Calculated properties

## Ti3SnO8 (P2)
r2SCANh results
calculated Eg: 3.77 eV